DFT results

r²SCAN gives an additional nickel atom in the amorphous WO3 matrix (charge state q = +2, arithmetic mean over cells) (remark: not checked against measurements; a learned potential made the glass) an energy barrier to migrate 10 Å from the most stable site of 1.97 eV.
LDA predicts that a vdW bilayer of GaS with zero twist angle and AbbA BccB stacking (strain: -2% biaxial, stacking order: bottom → top, anions: uppercase) (remark: not checked against measurements) has a computed energy gap of 2.16 eV.
PBEsol gives BaTiO3 in the perovskite structure with 6 Nd and 6 Al substituting for Ba and Ti, respectively, per 8 f.u. (one quasi-random cell, stress-free, space group Ama2, pseudocubic axes a ≤ b ≤ c) (remark: the same calculation in PBEsol on the r2SCAN+rVV10 structure missed its lab check; its symmetry isn't settled; one mode may be slightly unstable) an ε∞ along a of 5.02, a high-frequency dielectric constant along b of 5.04 and an ε∞ (E ∥ c) of 5.04.
PBEsol predicts that C diffusion along the coincidence interface of Cu(001) with TiN(001) (commensurate 13:9 interface supercell, rotated 33.7°, TiN strained 1.5%/1.5%) (remark: the same calculation in r2SCAN missed its lab check; an idealized interface) has an energy of substitutional C above the most favourable C configuration there of 0.00 eV and an E(C_i) − E(most stable C state there) of 0.02 eV.
PBEsol on r²SCAN+rVV10 geometries gives a free-standing (001) film of 6 cation layers cut from monoclinic (P21/c) Hf0.5Zr0.5O2 (Hf and Zr in alternate planes, 2×1 cell, bare, doped with 1 Ge for Hf per 53 Å² cell, dopants in the middle layers) (remark: not checked against measurements; its sign can depend on which middle layer the dopants took) a vacuum-level step of the doped film minus that of the undoped film (each as the originally higher-level face minus the other) of 0.16 eV.
PBEsol predicts that Cu segregant at the N-terminated Rh(111)/WC-type TaN(0001) coincidence interface (1.00 nm² of interface per solute atom, surface cell ratio 16:13, relative rotation 13.9°, residual TaN strain 1.5% / 1.5%) (remark: the same calculation in r2SCAN missed its lab check; an idealized interface, with no sites tried inside the TaN; the fracture surfaces are metastable) has a Rice-Wang change in work of separation per solute atom, solute on the TaN fracture surface (negative if embrittling) of 0.65 eV.
r²SCAN molecular dynamics predicts that one impact of a neutral 25 eV Ne atom on amorphous SiO2 with 1.4 free OH per nm² (incident along the normal, on a line that passes 0.34 Å from O 0.6 Å below the top and 1.46 Å from Si 1.2 Å below the top, slab at 0 K) (remark: the total energy wasn't well conserved; one trajectory, not a mean; a learned potential made the glass) has a maximum O recoil energy in the slab of 16.56 eV, a maximum Si recoil energy in the slab of 1.03 eV and a maximum H recoil energy in the slab of 0.58 eV.
r²SCAN+rVV10 gives the etch step CHF3(g) → CHF2 (on 1 O and 1 Ru) + F (on 1 Ru) (CHF3 breaking its C-F bond) on bare RuO2(110) (1.18 nm² cell) (remark: r2SCAN+rVV10's magnetism here may be an artefact) a Bader charge of the reacting Ru atom in the activated complex of 1.91 e, a Bader charge of the reacting C atom in the activated complex of 1.62 e and a Bader charge of the reacting F atom in the activated complex of -0.65 e.
LAK on r²SCAN geometries gives an O atom (bonded to 1 In and 2 Ga at 1.82 to 2.10 Å) in amorphous In-Ga-O with In:Ga = 1:2 (quenched, defect-free, sample ID 7) (remark: such values missed their lab check; a learned potential made the glass) an oxygen-17 quadrupolar coupling C_Q of 6.72 MHz.
LAK with a full core hole on r²SCAN geometries gives an O atom (of a hydroxyl; neighbours Zn at 1.96 Å (which has 4 O), In at 2.21 Å (6 O), In at 2.39 Å (6 O); H at 1.009 Å; 1.01 Å from the defect) at interstitial H (charge +1; as a hydroxyl; nearest metals Zn at 2.4 Å, In at 2.6 Å, In at 2.7 Å, In at 2.8 Å and Zn at 2.8 Å) in amorphous In-Zn-O with In:Zn = 5:1 (convolved with a 1 eV broadening function, energies calibrated on the observed peak of ZnO) (remark: not checked against measurements; a learned potential made the glass) a height of the only peak in the O K-edge absorption cross-section of 1.39 Mb.
RPBE//rev-vdW-DF2 predicts that the reaction 9/13 ZrAl3(s) + Al(CH3)3(g) → 10/13 Al4C3(s) + 9/13 ZrC(s) + 9/2 H2(g) (remark: this method missed its lab check, putting depositions too far uphill) has a ΔE_rxn (electronic) of 1.48 eV, a reaction free energy ΔG(T = 200 °C, pi = 1 bar for each gas) of -0.71 eV, a reaction free energy ΔG(T = 300 °C, pi = 1 bar for each gas) of -0.99 eV and a reaction free energy ΔG(T = 400 °C, pi = 1 bar for each gas) of -1.29 eV.
r²SCAN predicts that Ti substituting for Cu at the coincidence interface of Al-terminated θ-CuAl2(001) with Ti(0001) (substituting for Cu 2.1 Å from the interface plane, one solute atom per 1.08 nm², matched at 3:15 surface cells, rotated by 15°, Ti strained by 0.1% and -3.6%) (remark: not checked against measurements; an idealized interface, with no sites tried inside the Ti; the partner has distorted; the host has moments that may be an artifact; the interface was relaxed in a higher electronic state) has a solute segregation energy, referenced to a substitutional site in bulk CuAl2 (negative values favour segregation) of -0.66 eV.